First-principles data

At the DFT (PBEsol) level, ZnCdTe₂ (space group P4̄m2, No. 115) shows a calculated largest eigenvalue gap in the neighborhood of the Fermi level of 0.830 eV and a calculated energy gap between occupied and unoccupied states of 0.830 eV.
According to HSE03, an Al_Si center in willemite-II Si₃N₄ (1 in 12) has a calculated largest eigenvalue gap in the neighborhood of the Fermi level of 4.893 eV, a calculated energy gap between occupied and unoccupied states of 0.000 eV, a total spin magnetic moment of the cell of 1 μB and a largest local spin magnetic moment μ_spin of 0.076 μB. In experiments on undoped Si3N4 (amorphous), the band gap is 5.0 eV (stoichiometric).
At the WC level, a neutral Si_Ti center in TiSiO₄ (space group F4̄3m, No. 216) (24-atom cell) shows a calculated largest eigenvalue gap in the neighborhood of the Fermi level of 3.747 eV and a calculated energy gap between occupied and unoccupied states of 3.747 eV.
According to HSE06@PBE, SnSi₅ (space group C2/m, No. 12) has a calculated largest eigenvalue gap in the neighborhood of the Fermi level of 0.632 eV and a calculated energy gap between occupied and unoccupied states of 0.632 eV.
According to hybrid DFT (HSE06), ZnMg₆O₇ (space group C2/m, No. 12) has a calculated largest eigenvalue gap in the neighborhood of the Fermi level of 5.565 eV and a calculated energy gap between occupied and unoccupied states of 5.565 eV.
According to PW91, a Bi_Mg center in FeMg₂SrH₈ (space group P3̄m1, No. 164) (1 in 6) has a calculated largest eigenvalue gap in the neighborhood of the Fermi level of 0.882 eV and a calculated energy gap between occupied and unoccupied states of 0.000 eV.
At the DFT (LDA) level, GeBiSbSe4 (space group R3m) shows a calculated largest eigenvalue gap in the neighborhood of the Fermi level of 0.232 eV and a calculated energy gap between occupied and unoccupied states of 0.232 eV.
According to DFT (r2SCAN), a neutral V_O center (site 1 of 4) in ScLuSi₂O₇ (space group C2, No. 5) (33-atom cell) has a calculated largest eigenvalue gap in the neighborhood of the Fermi level of 3.127 eV and a calculated energy gap between occupied and unoccupied states of 3.127 eV.
According to DFT (r2SCAN), a neutral V_B center (next to 3 N and 1 P) in B₂NP (space group R3m, No. 160) (28-atom cell) has a calculated largest eigenvalue gap in the neighborhood of the Fermi level of 0.543 eV and a calculated energy gap between occupied and unoccupied states of 0.000 eV.
At the hybrid DFT (HSE06) level, a neutral B_P center in zinc-blende BP (54-atom cell) (remark: doubtful: the moment doesn't fit the electron count, so bands are partly filled on this k-mesh) shows a calculated largest eigenvalue gap in the neighborhood of the Fermi level of 1.585 eV, a calculated energy gap between occupied and unoccupied states of 0.000 eV, a total spin magnetic moment of the cell of 1.25 μB and a largest local spin magnetic moment μ_spin of 0.143 μB. Experimentally, undoped BP (F-43m) has a band gap of 2.0 eV (298 K).
According to HSE06+D3(BJ), an As_C center (site 6 of 6) in TiSiC₂ (space group P3m1, No. 156) (1 in 24) has a calculated largest eigenvalue gap in the neighborhood of the Fermi level of 1.035 eV and a calculated energy gap between occupied and unoccupied states of 0.000 eV.
At the GFN1-xTB (tight binding) level, Mo₄Se₅S₃ (space group P1, No. 1) (remark: doubtful: it relaxed to a cell whose proportions differ from the given one's by over 8%) shows a calculated largest eigenvalue gap in the neighborhood of the Fermi level of 0.967 eV and a calculated energy gap between occupied and unoccupied states of 0.967 eV.
At the DFT (PBE) level, a Cd_In center (site 2 of 2) in In₄S₅Se (space group C2, No. 5) (1 in 16) shows a calculated largest eigenvalue gap in the neighborhood of the Fermi level of 0.245 eV and a calculated energy gap between occupied and unoccupied states of 0.000 eV.
According to DFT (PBE), a Na_K center in PtKCsCl₃Br₃ (space group R3m, No. 160) (1 in 4) has a calculated largest eigenvalue gap in the neighborhood of the Fermi level of 1.575 eV and a calculated energy gap between occupied and unoccupied states of 1.575 eV.
At the DFT (PBEsol) level, AlGaN₂ (space group P3m1, No. 156) shows a calculated largest eigenvalue gap in the neighborhood of the Fermi level of 2.730 eV and a calculated energy gap between occupied and unoccupied states of 2.730 eV.
At the GFN1-xTB (tight binding) level, a neutral Si_Ge center in GeSi₂ (space group P3̄m1, No. 164) (under +1% of biaxial strain in the (0001) plane ({111} on the underlying cubic axes), 24-atom cell) shows a calculated largest eigenvalue gap in the neighborhood of the Fermi level of 0.240 eV and a calculated energy gap between occupied and unoccupied states of 0.240 eV.